According to r2SCAN, Ag5F (Cm) has an elastic stiffness C44 of 13.4 GPa, an elastic stiffness C55 of 15.2 GPa, an elastic stiffness C66 of 19.6 GPa, an elastic stiffness C15 of 13.8 GPa, an elastic stiffness C25 of 0.2 GPa and an elastic stiffness C35 of 3.1 GPa.
According to r2SCAN, LaPt2In3 (P6/mmm) has an elastic stiffness C11 of 138 GPa, an elastic stiffness C12 of 67.3 GPa, an elastic stiffness C13 of 91.7 GPa, an elastic stiffness C33 of 199 GPa and an elastic stiffness C44 of 50.5 GPa.
At the r2SCAN level, Pr2Zn5Pb (Cmcm) shows an elastic stiffness C11 of 140 GPa, an elastic stiffness C12 of 35.5 GPa, an elastic stiffness C13 of 48.3 GPa, an elastic stiffness C22 of 140 GPa, an elastic stiffness C23 of 30.2 GPa and an elastic stiffness C33 of 145 GPa.
According to r2SCAN, FeCoGe4 (Cmmm) has an elastic stiffness C44 of 73.6 GPa, an elastic stiffness C55 of 76.7 GPa and an elastic stiffness C66 of 17.2 GPa.
According to r2SCAN, Bi2W2O9 (Pbcn) has an elastic stiffness C44 of 42.5 GPa, an elastic stiffness C55 of 52.6 GPa and an elastic stiffness C66 of 64.4 GPa.
According to r2SCAN, CaNiCN (P4/nmm) has an elastic stiffness C11 of 229 GPa, an elastic stiffness C12 of 163 GPa, an elastic stiffness C13 of 73.7 GPa, an elastic stiffness C33 of 319 GPa, an elastic stiffness C44 of 72.3 GPa and an elastic stiffness C66 of 137 GPa.
According to r2SCAN, SmAg2Si2 (I4/mmm) has an elastic stiffness C11 of 175 GPa, an elastic stiffness C12 of 60.6 GPa, an elastic stiffness C13 of 73.8 GPa, an elastic stiffness C33 of 179 GPa, an elastic stiffness C44 of 75.1 GPa and an elastic stiffness C66 of 55.3 GPa.
At the r2SCAN level, alpha-Sr2V2O7 (P-1) shows an elastic stiffness C44 of 23.7 GPa, an elastic stiffness C55 of 23.3 GPa, an elastic stiffness C66 of 14.8 GPa, an elastic stiffness C14 of -7.3 GPa, an elastic stiffness C15 of 3.6 GPa and an elastic stiffness C16 of 1.5 GPa.
According to r2SCAN+rVV10, RbCr5Te8 (C2/m) has an elastic stiffness C46 of 5.5 GPa.
At the r2SCAN level, Cu3Au2Zn2 (C2/m) shows an elastic stiffness C11 of 183 GPa, an elastic stiffness C12 of 118 GPa, an elastic stiffness C13 of 121 GPa, an elastic stiffness C22 of 221 GPa, an elastic stiffness C23 of 83.0 GPa and an elastic stiffness C33 of 194 GPa.
According to r2SCAN+rVV10, PtTe2 (P6_3mc) has an elastic stiffness C11 of 132 GPa, an elastic stiffness C12 of 57.0 GPa, an elastic stiffness C13 of 23.7 GPa, an elastic stiffness C33 of 41.5 GPa and an elastic stiffness C44 of 13.3 GPa.
According to r2SCAN+rVV10, Sr2SnS4 (Pnma) has an elastic stiffness C44 of 16.2 GPa, an elastic stiffness C55 of 17.0 GPa and an elastic stiffness C66 of 12.4 GPa.